Simulation summary

crystal & symmetry & system & functional & remark & result \\
\hline
Hf2SnSiO8 & I-4m2 & - & PBEsol & - & shear modulus (Hill average) 68.60 GPa; Young's modulus (Hill average) 185.8 GPa; elastic constant C11 329.0 GPa; elastic constant C12 126.4 GPa; elastic constant C13 144.2 GPa \\
Au2In & P63/mmc & on the lattice of Cu2In & r2SCAN & - & mean distance to the nearest neighbour 2.583 Å; mean distance from the Au site to its first shell of neighbours 2.799 Å \\
HfTi3Si2Ge2 & Pm & - & PET-OMAD-S (machine-learned potential) & without LO-TO splitting & highest zone-center phonon 391 cm-1 \\
WTe2 & Pmn21 & +0.75% shear strain between [010] and [100] & PBE+D3(BJ) & - & density of states within about 0.4 eV of the Fermi level 0.290 states/eV per atom; energy relative to the unstrained cell 0.237 meV/atom; shear stress 0.407 GPa \\